Simulation summary

With a mean-field microkinetic model on r2SCAN+rVV10//rev-vdW-DF2 (worse than guessing on published processes), we obtain for thermal ALD of WSi2 on Si-terminated tetragonal WSi2(112) from WBr5, then Si2H6 (doses: 10 Pa for 2 s then 100 Pa for 10 s, with 5 s purges) (remark: this model missed its lab check; growth from the precursor alone may be false; some by-products' volatility is assumed; saturation is unsure, as dense layers rebuild the surface; no growth of WSi2; that may be false, as this functional puts deposition too far uphill; the amount may depend on the film's assumed reach) a net growth per cycle (GPC) of Si at 300 °C of -0.056 atoms/nm² and a net growth per cycle (GPC) of W at 300 °C of -0.028 atoms/nm².
With a mean-field microkinetic model on r2SCAN+rVV10//rev-vdW-DF2 (worse than guessing on published processes), we obtain for the Ta(N(CH3)2)5/purge/SiH4/purge thermal ALD process for TaSi2 on TaSi2(10-12) (Si termination) (doses: 10 Pa for 2 s then 100 Pa for 10 s, with 5 s purges) (remark: this model missed its lab check; the model has no sink for the precursor's carbon, so any that stays limits growth; saturation is unsure, as dense layers rebuild the surface; no growth of TaSi2, with solid SiC favoured; that may be false, as this functional puts deposition too far uphill; not yet steady) a net growth per cycle (GPC) of Si at 400 °C of 0.00 atoms/nm² and a net growth per cycle (GPC) of Ta at 400 °C of 0.00 atoms/nm².
With a mean-field microkinetic model on rev-vdW-DF2 (worse than guessing on published processes), we obtain for thermally driven ALD of TiSi2 on the silicon-terminated (021) plane of its C49 polymorph (cell edges b > c > a), dosing TiI4 and then SiH4 (doses: 10 Pa for 2 s then 100 Pa for 10 s, with 5 s purges) (remark: this model missed its lab check; some by-products' volatility is assumed; no growth of TiSi2; that may be false, as this functional puts deposition too far uphill) a net growth per cycle (GPC) of Si at 200 °C of 0.096 atoms/nm² and a net growth per cycle (GPC) of Ti at 200 °C of 0.048 atoms/nm².
With a mean-field microkinetic model on r2SCAN+rVV10//rev-vdW-DF2 (worse than guessing on published processes), we obtain for thermal ALD TiSi (substrate: TiSi(210) with b < c < a, termination: Si, pulse order: TiCl4, SiH3N(CH3)2) (doses: 10 Pa for 2 s then 100 Pa for 10 s, with 5 s purges) (remark: this model missed its lab check; saturation is unsure, as dense layers rebuild the surface; no growth of TiSi, with solid C favoured; that may be false, as this functional puts deposition too far uphill; not yet steady) a net growth per cycle (GPC) of Si at 300 °C of 0.044 atoms/nm² and a net growth per cycle (GPC) of Ti at 300 °C of 0.022 atoms/nm².